Simulation summary

We ran r2SCAN on Pd₅AlSb (palladium aluminum antimonide) (P4/mmm) and found that its average interband ε₂ between 800 and 2500 nm is 46.